DFT results

Calculations on a freestanding anatase-phase (I41/amd) TiO2 nanosheet with (101) faces and 6 cation layers (2×1 cell, bare, 1 Ta on Ti sites and 1 N on O sites per 39 Å² cell, dopants in the second cation layer) with PBEsol on r²SCAN+rVV10 geometries (remark: the same calculation in r2SCAN+rVV10 missed its lab check) yield a segregation energy from the film's middle (negative if favorable) of -0.122 eV per Ta.